Q: What does HSE06 give for Nb2ZnC (P63/mmc) (+1% biaxial strain in the (10-10) plane)?
A: The calculated VBM–CBM gap is 0.00 eV.

Q: What does SCAN give for Rh<sub>3</sub>P<sub>2</sub> (P-4m2, no. 115)?
A: The calculated VBM–CBM gap is 0.00 eV.

Task: estimate the r²SCAN result for Ca4Zn2SbAsBi2 (Cm).
Answer: calculated VBM–CBM gap 0.54 eV

Task: estimate the r²SCANh result for Li<sub>2</sub>MgGeTe<sub>4</sub> (I-4, no. 82) ((001) plane strained biaxially by +1%).
Answer: calculated VBM–CBM gap 1.92 eV

Q: What does r²SCAN+SOC give for Ba<sub>2</sub>LaFeO<sub>6</sub> (Fm-3m, no. 225) (remark: not the ground state)?
A: The calculated VBM–CBM gap is 1.01 eV.

Q: What does HSE06 give for Pb2SiGeC2 (P3m1)?
A: The calculated VBM–CBM gap is 0.00 eV.

Task: estimate the HSE06 result for V<sub>4</sub>SnB<sub>2</sub>Se (P-6m2, no. 187).
Answer: calculated VBM–CBM gap 0.00 eV

Task: estimate the HSE03 result for HfMoSn<sub>2</sub>S<sub>8</sub> (C2/m, no. 12).
Answer: calculated VBM–CBM gap 0.00 eV